Calculated properties

Formula, Space group, System, Functional, Ionization energy [eV]
(001)-oriented monoclinic K3Ta2S11 surface, "C2/c, #15", "terminated by S (out of KS2), with KS (out of KS2) and K beneath, from the bulk band edges", r²SCAN+rVV10, 4.9
C6H3B3F9K3, P-1, "(011) surface, ending in F over F, half a plane of K, BF, H and F, from the bulk band edges", HSE06, 7.3
(0001)-oriented trigonal potassium fluorotitanate surface, "P-3m1, #164", "K-terminated, with 3 F beneath, from the bulk band edges", HSE06, 9.6
(110)-oriented spinel magnesium indium oxide surface, -, "terminated by a half layer of InO2, with MgInO2 beneath, from the bulk band edges", r2SCAN, 7.0